Computed values

[DFT-PBEsol] TaTiVMo5 (I4mm): formation enthalpy = -0.12 eV/atom
[MACE-MPA-0 (machine-learned potential)] B6P3NSb2 (P3m1): formation enthalpy = 0.16 eV/atom
[DFT-PBEsol] Ba2Ca2Cu4BiSb3 (Cm): formation enthalpy = -0.66 eV/atom
[SevenNet-l3i5+D3(BJ) (machine-learned potential)] C4H9Cl2F3O3PSSb (P21/c): formation enthalpy = -0.75 eV/atom
[MACE-MPA-0+D3(BJ) (machine-learned potential)] CdHg2Zn2Te5 (R3m): formation enthalpy = -0.24 eV/atom
[DFT (LDA)] MgBi2O6 (P-31m) (remark: doubtful: it includes the strain energy of another functional's geometry): formation enthalpy = -1.49 eV/atom
[RPA@r2SCAN] CdTiSi2O7 (C2): formation enthalpy = -2.77 eV/atom
[PET-OMat-S (machine-learned potential)] Pt3Ni2CuAl6 (Cmmm): formation enthalpy = -0.73 eV/atom